First-principles data

| compound | space group | system | method | remark | result | expt. |
|---|---|---|---|---|---|---|
| RbLi2F3 | I4/mmm | (100) surface, 7.7 Å film | GGA-PBEsol | - | calculated min. direct gap 5.997 eV | - |
| ThOHCl | R-3m, no. 166 | two-dimensional structure, thickness of 3 layers | HISS | - | calculated min. direct gap 6.260 eV; harmonic mean of the directional hole effective masses 3.061 m0 | - |
| Sn3Ge2S5Se5 | Cm, no. 8 | two-dimensional structure, thickness of 2 layers | PBEsol+D3(BJ) | - | calculated min. direct gap 0.292 eV | - |
| In3As2Sb | Cmc21, no. 36 | (1 1 0) surface plane, d_slab = 8.6 Å | HSE | - | calculated min. direct gap 1.596 eV | - |
| ZnAs2 | P21/c, no. 14 | (0 0 1) surface plane, d_slab = 11.7 Å | GGA-PBEsol | - | calculated min. direct gap 0.342 eV | bulk ZnAs2 (P21/c): band gap 0.9 eV (298 K) |
| HgZn4STe4 | R3m | (11-20) surface, 8.5 Å film | HSE | - | calculated min. direct gap 2.220 eV | - |
| Al2Si2O7 | C2/m, no. 12 | (0 1 0) surface plane, d_slab = 12.2 Å | r²SCAN | - | calculated min. direct gap 5.442 eV | - |
| Cu2SnS3 | Cmc21 | (110) surface, 11.4 Å film | r²SCAN | - | calculated min. direct gap 0.500 eV | - |
| ScCuOS | P4/nmm | (100) surface, 14.4 Å film | HSE | doubtful: the cells may differ in a second way, such as a distortion that only some of them made, so their differences needn't come from the stated change | calculated min. direct gap 2.696 eV | - |
| PbSe | P63/mmc, no. 194 | - | HSE | - | calculated min. direct gap 0.173 eV | PbSe (rocksalt, Fm-3m): smallest direct gap 0.29 eV (300 K, direct) |
| LaAuO | P4/nmm, no. 129 | (1 0 1) surface plane, d_slab = 7.0 Å | HSE | - | calculated min. direct gap 1.194 eV | - |
| Rb2SrSn2Se4 | C2/m, no. 12 | - | GGA-PBEsol | - | calculated min. direct gap 0.769 eV | - |